DFT results

formula  system  theory  remark  shortest edge length of the pseudo-cubic unit cell [Å]  intermediate pseudocubic lattice parameter [Å]  largest pseudocubic lattice parameter [Å]
polar orthorhombic ZrO2 (space group Pca2₁)  lattice-matched to the polar phase's (111) plane under -2% biaxial strain, in its own preferred orientation by energy  DFT (PBEsol)  not checked against measurements  5.021  5.034  5.210
polar orthorhombic Hf0.5Zr0.5O2 (space group 29) with cation-site Gd at 6.25% and compensating O vacancies on 1.56% of the O sublattice  coherent with the (001) plane of the polar phase at 0% biaxial strain, in its own most stable orientation, one SQS supercell (Hf15Zr15Gd2O63)  DFT (PBEsol)  not checked against measurements  5.053  5.088  5.259
(La, Nb) co-doped monoclinic Hf0.5Zr0.5O2 (P21/c) with 12.5% La and 12.5% Nb on the cation sites  stress-free, Hf12Zr12La4Nb4O64 SQS supercell, one configuration  DFT-LDA  not checked against measurements  5.115  5.232  5.239
polar orthorhombic Hf0.5Zr0.5O2 (space group 29) with cation-site Mg at 3.12% and compensating O vacancies on 1.56% of the O sublattice  coherent with the (111) plane of the polar phase at -1% biaxial strain, in its own most stable orientation, one SQS supercell (Zr16Hf15MgO63)  r²SCAN+rVV10  not checked against measurements  5.028  5.056  5.219
Pbca ZrO2 with 12.5% Ta on the cation sublattice and 3.12% of the cation sites left vacant for charge compensation  stress-free, Zr27Ta4O64 SQS supercell, one configuration  DFT-LDA  not checked against measurements  4.958  5.018  5.191
tetragonal (P42/nmc) ZrO2 with Ba on 3.12% of the cation sites and compensating vacancies on 1.56% of the O sites  clamped to the polar phase's (111) plane at 0% biaxial strain, in its own lowest orientation, one quasi-random Zr31BaO63 cell  r²SCAN+rVV10  not checked against measurements  5.111  5.113  5.221
antipolar orthorhombic (Pbca) ZrO2 with Ge on 6.25% of the cation sites  clamped to the polar phase's (001) plane at -1% biaxial strain, in its own lowest orientation, one quasi-random Zr30Ge2O64 cell  r²SCAN+rVV10  not checked against measurements  4.992  5.075  5.243
P42/nmc-phase HfO2 whose cation sites are 6.25% In and whose O sites are 1.56% vacant, the vacancies compensating the dopant  coherent with the (111) plane of the polar phase at 0% biaxial strain, in its own most stable orientation, one SQS supercell (Hf30In2O63)  DFT-LDA  not checked against measurements; the tetragonal cell is distorted, and is tetragonal only on average  5.010  5.030  5.125
tetragonal (P42/nmc) ZrO2 with Ti on 12.5% of the cation sites  stress-free, one quasi-random Zr28Ti4O64 cell  DFT-LDA  not checked against measurements  5.002  5.018  5.141
ZrO2:Pb (6.25 cat%) in the monoclinic P21/c phase with compensating V_O on 3.12% of sites  stress-free, Zr30Pb2O62 SQS supercell, one configuration  DFT (PBEsol)  not checked against measurements  5.133  5.207  5.331
tetragonal (P42/nmc) HfO2 with Al on 6.25% of the cation sites and Ta on 6.25% of the cation sites  clamped to the polar phase's (001) plane at 0% biaxial strain, in its own lowest orientation, one quasi-random Hf28Al2Ta2O64 cell  r2SCAN meta-GGA  not checked against measurements; the tetragonal cell is distorted, and is tetragonal only on average  4.991  5.097  5.256
antipolar Pbca-Hf0.5Zr0.5O2 with 18.8% of the host cations replaced by samarium and 4.69% of the oxygen sites left vacant to compensate  stress-free, Hf13Zr13Sm6O61 SQS supercell, one configuration  r2SCAN meta-GGA  not checked against measurements; the antipolar phase is strongly distorted  5.134  5.178  5.261